ZnGe(SO4)3 (R3c, #161) by r²SCAN → ordinary refractive index 1.629, n (E ∥ c) 1.643